DFT results

[DFT-PBE] GeSi5N8 (I-4), Sb_Si (site 2 of 2), substituted fraction x = 1/10 (remark: doubtful: the moment doesn't fit the electron count, so bands are partly filled on this k-mesh): net spin moment of the cell = 0.777 μB, largest spin moment on one atom = 0.142 μB
[r2SCAN+rVV10] Suzuki phase Li6MgF8, neutral V_F (5-fold site), 30-atom supercell: net spin moment of the cell = 1 μB, largest spin moment on one atom = 0.067 μB
[DFT-r2SCAN] Ba2ZrPbO6 (I4/m), N_O (4-fold site), x_N = 8.33%: net spin moment of the cell = 0.999 μB, largest spin moment on one atom = 0.592 μB
[SCAN] Na14Mn2O9 (P-3), neutral O vacancy (site 2 of 3), 25-atom cell: net spin moment of the cell = 10 μB, largest spin moment on one atom = 4.340 μB